r²SCAN gives PtAl2 (Fm-3m) (fluorite-type structure, in shear on (111) along [1-10], other stresses relaxed) a small-strain shear modulus of 40 GPa.